Computed values

We ran rev-vdW-DF2 on an ordered monolayer of the phosphonic acid C12H11O3P (R-PO(OH)2 → RPO3H* + H*, R = biphenyl-4-yl, H* on a surface anion) on pristine GaN(10-10) (molecular coverage 3.04 nm⁻², 1 per periodic cell) (remark: this kind of calculation missed its lab check; such changes were mostly too negative; protons moved, so the layer isn't quite the equation's product) and found that its WF shift vs. uncoated substrate (flat-band vacuum-level step) is 0.75 eV.
We ran PBE0-D3(BJ)//ωB97X-D3(BJ) (ωB97X-V for some structures) on the complex of ReCl<sub>4</sub> with SiCl<sub>4</sub> produced in the gas-phase abstraction reaction between ReCl<sub>5</sub> and SiCl<sub>3</sub> (quartet spin state) (remark: not checked against measurements; strong spin-orbit coupling is left out) and found that its enthalpy minus the summed enthalpies of the isolated reactants, all at 298 K is -213.2 kJ mol⁻¹.
We ran HSE06 on polar orthorhombic (Pca21) HfO2 with La on 12.5% of the cation sites, Si on 6.25% of the cation sites and compensating vacancies on 3.12% of the O sites (stress-free, one quasi-random Hf26La4Si2O62 cell) (remark: not checked against measurements) and found that its mean high-frequency relative permittivity is 4.25.
When a single adatom of Ta on a one-layer-thick WS<sub>2</sub> sheet is calculated with rev-vdW-DF2 (remark: the same calculation in r2SCAN+rVV10 missed its lab check on metal adatoms; a closer site of lower spin may have been missed; the adatom is metastable, as it's lower once it enters or rearranges the surface), the adatom adsorption energy E<sub>ads</sub> (gas-phase atom as zero, negative if bound) is -2.244 eV.
We ran r²SCAN on HSE06 geometries on the fluorine–nitrogen complex (F<sub>O</sub>–N<sub>O</sub>) in α-alumina (space group #167) (charge +1, spin 1/2, about C1 symmetry, nucleus: O with 4 Al at 1.85 to 2.03 Å, 2.72 Å from the atom with the most spin) and found that its e²qQ/h for ¹⁷O is 2.23 MHz and its net unpaired spin inside the atomic Voronoi polyhedron is 0.042 electrons.
When F⁻ attack on the Si-Si bond of Si(OH)<sub>3</sub>-Si(OH)<sub>3</sub> in aqueous solution (silicon cluster model) (with 3 extra explicit water molecules and 1 M etchant, via an associative route) is calculated with r²SCAN-D4/SMD//B3LYP-D4 (remark: this method missed its lab check; in ωB97M-V/SMD it lies below a neighboring minimum, so is no barrier from that side), the Gibbs free energy of TS3 (H transfer) relative to the separated reactants at 25 °C is 22.3 kJ mol⁻¹.
We ran r2SCAN on wurtzite ZnO with Al on 4.17% of the cation sites and compensating vacancies on 2.08% of the cation sites (stress-free, one quasi-random Zn45Al2O48 cell, uniform polarization reversal through the layered hexagonal structure) (remark: the same calculation in r2SCAN+rVV10 missed its lab check; real films switch at far lower fields) and found that its homogeneous-switching coercive field from the path's steepest slope, forward is 17.5 MV/cm and its backward-switching intrinsic E<sub>c</sub>, from the steepest gradient of the energy–polarization path is 18.6 MV/cm.
We ran DD-RSH-CAM on niobium on the zinc site in zinc telluride and found that its emission bandwidth at 300 K for hole capture by a center of charge 0 is 0.29 eV.
We ran r2SCAN on silver in an interstitial position in inverse spinel zinc orthostannate (space group #91) (remark: the guest may have taken a host atom's site; this charge state isn't settled) and found that its Bader charge of the Ag atom in charge state +3 is 1.18 e.
We ran HSE06 ΔSCF on a Si atom (bonded to 3 O at 1.59 to 1.84 Å and 1 N at 1.67 Å; 2.8 Å from the defect's centre; 2.2 Å into the amorphous Si4O5N2 from the interface) at an O vacancy (charge +1; spin moment 1 μB; 4.7 Å into the amorphous Si4O5N2 from the interface) in a stack of Si<sub>4</sub>O<sub>5</sub>N<sub>2</sub>/Si(001) (remark: atoms' shifts narrowly missed their lab check; one small model of the interface; the mean of any spin-split line; atoms move off their sites; a bond of the stack has broken; the frozen core made Si's shifts 12% too large in test molecules) and found that its E<sub>B</sub>(Si 2p, with defect) − E<sub>B</sub>(Si 2p, same atom without defect) is 0.89 eV.
We ran BEEF-vdW on rev-vdW-DF2 geometries on an ordered monolayer of the carboxylic acid C7H6O2 (R-COOH → RCOO* + H*, R = phenyl, H* on a surface anion) on pristine RuO<sub>2</sub>(110) (molecular coverage 5.1 nm⁻², 2 per periodic cell) (remark: not checked against measurements; r2SCAN+rVV10's magnetism here may be an artefact) and found that its bare-substrate work function is 5.78 eV.
We ran rev-vdW-DF2 on O2 adsorbed on Rh(100) (remark: this method missed its lab check) and found that its chemisorption or physisorption energy (negative if bound) is -1.94 eV and its E<sub>f</sub> (vs. H<sub>2</sub>O(g), H<sub>2</sub>(g)) is 2.91 eV.